WCo2Ni (P4/mmm), -1.2% uniaxial strain along [001] | DFT-PBEsol (remark: doubtful: the average over energy may be far from the value at the Fermi level itself, and can even change the other way) | density of states within about 0.2 eV of the Fermi level: 0.503 states/eV per atom
VNi4Si5 (P3m1) | HSE12s+SOC | density of states within about 0.2 eV of the Fermi level: 0.360 states/eV per atom
TiCo4Pt (F-43m), (111) plane strained biaxially by -1.5% | OFR2 (remark: doubtful) | density of states within about 0.2 eV of the Fermi level: 1.299 states/eV per atom | spin polarisation near the Fermi level: -70.72 % | largest spin moment on one atom: 1.522 μB
fluorite-type LaH2 (Fm-3m) | HSEsol | density of states within about 0.2 eV of the Fermi level: 0.243 states/eV per atom | mean Fermi velocity: 6.573 10⁵ m/s | shear modulus (Hill average): 37.34 GPa | Young's modulus (Hill average): 94.95 GPa | elastic constant C11: 97.57 GPa | elastic constant C12: 55.12 GPa
ordered Cd0.75Zn0.25S0.75Se0.25 (P4/mmm) | DFT (LDA) | density of states within about 0.2 eV of the Fermi level: 0.223 states/eV per atom
ordered GaTe0.5S0.5 (P4/mmm) | DFT-r2SCAN | density of states within about 0.2 eV of the Fermi level: 0.326 states/eV per atom | mean Fermi velocity: 9.317 10⁵ m/s
Ta5AgIn4 (P4/mmm), external pressure of 16 GPa | DFT-r2SCAN | density of states within about 0.2 eV of the Fermi level: 0.483 states/eV per atom
Ag2CoAl3 (P3m1) | DFT-r2SCAN (remark: doubtful) | density of states within about 0.2 eV of the Fermi level: 0.295 states/eV per atom
Ti4InN2S (P-6m2), (11-20) biaxial strain, ε∥ = +2.4%, ε⊥ = 0 | DFT-r2SCAN | density of states within about 0.2 eV of the Fermi level: 0.566 states/eV per atom | energy relative to the unstrained cell: 17.89 meV/atom | mean in-plane stress, positive in tension: 8.424 GPa
Sc4CoCu2Ga (R-3m), (10-10) plane strained biaxially by +2.4% | DFT-HSE06 | density of states within about 0.2 eV of the Fermi level: 0.486 states/eV per atom | energy relative to the unstrained cell: 9.752 meV/atom | mean in-plane stress, positive in tension: 3.753 GPa
Pd2NiPtGe2 (P-4m2) | WC | density of states within about 0.2 eV of the Fermi level: 0.193 states/eV per atom
copper(II) oxide (P42/mmc) | LAK | density of states within about 0.2 eV of the Fermi level: 0.537 states/eV per atom | mean Fermi velocity: 3.041 10⁵ m/s
SrGeS3 (Pm-3m) | DFT (LDA) | density of states within about 0.2 eV of the Fermi level: 0.447 states/eV per atom | shear modulus (Hill average): 34.44 GPa | Young's modulus (Hill average): 89.50 GPa | elastic constant C11: 141.3 GPa | elastic constant C12: 40.84 GPa | elastic constant C44: 26.63 GPa
LaPtGe (P63/mmc) | DFT-r2SCAN | density of states within about 0.2 eV of the Fermi level: 0.910 states/eV per atom
vanadium monosulfide (Pnma), ε_[100] = +1.6%, uniaxial | SCAN+rVV10 | density of states within about 0.2 eV of the Fermi level: 0.880 states/eV per atom
quaternary Heusler MnFeCoGa, (001) plane strained biaxially by -0.75% | OFR2 | density of states within about 0.2 eV of the Fermi level: 1.251 states/eV per atom | mean Fermi velocity: 1.634 10⁵ m/s | spin polarisation near the Fermi level: -29.06 % | largest spin moment on one atom: 2.554 μB